Simulation summary

- first transition state in the aqueous cleavage of the Zn-O bond of Zn(OH)(H2O)2-OZn(OH)(H2O)2 (a cluster model of an oxide of In, Ga, Zn or Sn, such as IGZO or ITO) by oxalic acid, 3 further explicit waters, etchant at 1 mol/L, a path on which the metal first binds the new group; at this point: Zn-O forms: ωB97M-V/SMD//B3LYP-D4 Wiberg index of the scissile Zn–O bond to the leaving group 0.21, q_IAO(central Zn) 1.56 e, IAO charge on the leaving O -1.19 e
- first transition state in the aqueous cleavage of the Zn-O bond of Zn(OH)(H2O)2-OGa(OH)2(H2O) (a cluster model of an oxide of In, Ga, Zn or Sn, such as IGZO or ITO) by HCl, 3 further explicit waters, etchant at 1 mol/L, its parts already together, a path on which the metal first binds the new group; at this point: Zn-Cl forms: ωB97M-V/SMD//B3LYP-D4 Wiberg index of the scissile Zn–O bond to the leaving group 0.17, q_IAO(central Zn) 1.56 e, IAO charge on the leaving O -0.96 e, Wiberg bond index of the forming Zn–Cl bond 0.05